DFT results

| Crystal | Space group | System | observed | Functional | Result |
|---|---|---|---|---|---|
| SnSi2O6 | Ima2, No. 46 | - | - | HISS | volume 15.6 Å³/atom |
| GdSeF | P4/nmm, No. 129 | - | - | r²SCAN | elastic constant C33 136.9 GPa; elastic constant C44 53.04 GPa; largest spin moment on one atom 6.973 μB; Poisson's ratio (Hill average) 0.279; longitudinal speed of sound in a polycrystal 4.634 km/s; transverse speed of sound in a polycrystal 2.567 km/s |
| ScInAl2N4 | C2/m, No. 12 | - | - | MACE-MPA-0 (machine-learned potential) | lowest optical phonon at the zone centre (negative if imaginary) 141.3 cm⁻¹ |
| 2H-SiC | P63mc, No. 186 | uniaxial [0001] strain of -1.5% | unstrained SiC (2H, P63mc): band gap 3.2 eV | vdW-DF2 | computed band gap 2.93 eV |